Calculated properties

At the optB88-vdW//rev-vdW-DF2 level, the reaction SiH4* → SiH3* + H* on Rh(211) precovered with 5.6 Cl per nm² (1.07 nm² cell) (remark: the same calculation in rev-vdW-DF2 missed its lab check on clean surfaces' barriers; an adsorbed state may be short-lived; no saddle, as the path falls straight to the products; the top lies below the separated reactants or products) shows a peak energy of the proposed pathway relative to the adsorbed products at infinite separation of 1.82 eV. At the optB88-vdW//rev-vdW-DF2 level, the reaction SiH3CH3* → SiH2CH3* + H* on Si-terminated TaSi2(10-12) precovered with 6.5 I per nm² (1.53 nm² cell) (remark: the same calculation in rev-vdW-DF2 missed its lab check on clean surfaces' barriers; an adsorbed state may be short-lived; the surface itself rearranges; the barrier may be far too high, as the path may not begin at the reactant's lowest pose; the layer rearranges into a higher form than its reference, and a lower one may exist; the search may have missed a lower arrangement of the layer; the barrier may be far too high, as the top wasn't joined to the reactant; getting through the layer probably has a higher barrier; no saddle, as the path falls straight to the products) shows a peak energy of the proposed pathway relative to the adsorbed products at infinite separation of 0.70 eV.